Calculated properties

LAK run on cubic hafnium(IV) oxide (Fm-3m, No. 225) (remark: doubtful: it includes the strain energy of another functional's geometry) finished: energy relative to the Pca21 structure = 73.33 meV/atom